formula & case & theory & remark & result \\
\hline
SiH₃ on the (111) surface of rhodium precovered with 9.9 silicon atoms per nm² & surface cell area 1.01 nm² & r2SCAN+rVV10//rev-vdW-DF2 & the same calculation in rev-vdW-DF2 missed its lab check on clean surfaces; the slab's lower magnetic state isn't used & formation energy (against SiH4(g) and H2(g)) -0.95 eV \\
Ta(NH3)I4 adsorbed on N-terminated ε-TaN(10-11) & - & RPBE//rev-vdW-DF2 & the same calculation in rev-vdW-DF2 missed its lab check; some starts fell apart, so it may be short-lived & formation energy (against Ta(s), HI(g), NH3(g) and H2(g)) -6.22 eV \\